Within PBEsol, Pt4Sb (I4/m) is found to have an E_f of -0.08 eV per atom.

Measurements on Ta2O5 (phase not stated) find a formation enthalpy of -2090 kJ/mol (298 K). Within r²SCAN, Ta2O5 (I-4m2) is found to have an E_f of -3.03 eV per atom.

Within r²SCAN, GaRhTi6 (Pmna) is found to have an E_f of -0.41 eV per atom.

Within r2SCAN+rVV10, Hf4Sb2Te3S8 (P3) is found to have an E_f of -1.25 eV per atom.

Within r2SCAN+rVV10, Al5Ir8MgCs2Ge2 (I4/mmm) is found to have an E_f of -0.68 eV per atom.

Cd3ZnO4 (R32) was studied in r2SCAN+rVV10, where its E_f equals -1.19 eV per atom.

Measurements on SnO2 (tetragonal, P42/mnm) find a formation enthalpy of -577.6 kJ/mol, or -1.995 eV/atom (298.15 K). Within r2SCAN+rVV10, scrutinyite-type SnO2 (no spin) is found to have an E_f of -1.93 eV per atom.

Ru4Cr4La7SrO24 (P1) was studied in r²SCAN, where its E_f equals -2.74 eV per atom.